Computed values

## clean C54 TiSi2(001) surface, S atom (bonded to Si and Ti of the surface) of reacted SO2 (split into 2 × O (on Si and Ti) and S (on Si and Ti)), coverage = 0.64/nm2
PBEsol ΔSCF on r2SCAN+rVV10 geometries results
remark: not checked against measurements; the thin slab distorts; the surface is metastable, as it has a lower form; other products may be lower
core-level S 2p3/2 binding-energy shift (relative to S bonded to 2 O in gaseous SO2, after adding the adsorbate-free surface's work function): -9.78 eV